First-principles data

Within r2SCAN ΔSCF on r2SCAN+rVV10 geometries, an I atom (bonded to Ti; one of 4 alike) of intact adsorbed TiI4 on α-cristobalite SiO2(101) with 4.9 single silanols per nm² (coverage 0.61 per nm²) (remark: not checked against measurements) is found to have a core-level I 3d5/2 binding-energy shift (relative to I bonded to Ti in gaseous titanium tetraiodide) of -1.03 eV, an initial-state part of the I 3d5/2 shift (relative to I bonded to Ti in gaseous titanium tetraiodide) of -0.38 eV and a final-state (screening) part of the I 3d5/2 shift (relative to I bonded to Ti in gaseous titanium tetraiodide) of -0.65 eV. Within HSE06 ΔSCF on r2SCAN+rVV10 geometries, an I atom (bonded to Si) of intact adsorbed SiH2I2 on amorphous Si3N4 with areal densities of 4.3 × 10¹⁴ NH2/cm² and 4.3 × 10¹⁴ NH/cm² (coverage 0.86 per nm²) (remark: not checked against measurements; one small patch, and a learned potential made the glass; the surface is metastable, as it has a lower form; partly dissociated, with a bond stretched by over 18%) is found to have an I 3d5/2 core-level shift (CLS) from the line of I bound to Si in gas-phase SiH2I2 of -2.70 eV. Within PBEsol ΔSCF on r2SCAN+rVV10 geometries, an I atom (in HfI3; bonded to Hf; one of 3 alike) of the adsorbed product of the step Si-H* + HfI4 → Si-HfI3* + HI on Si(100)-(2×1) with two H atoms per dimer, one at each end (coverage 0.85 per nm²) (remark: not checked against measurements; the product may have lower forms) is found to have an I 3d5/2 core-level shift (CLS) from the line of I bound to Hf in gas-phase HfI4 of -1.33 eV. Within RPBE ΔSCF on r2SCAN+rVV10 geometries, an I atom (bonded to Si) of intact adsorbed SiH2I2 on Ir(111), with a quarter layer of O in fcc hollows (2×2) (coverage 0.98 per nm²) (remark: not checked against measurements; at best metastable, as a reacted form is lower; a charge-transfer final state, so the main line may lie higher) is found to have an I 3d5/2 BE shift (after adding the work function of the surface without adsorbates, reference: I attached to Si in SiH2I2 vapor) of -2.55 eV.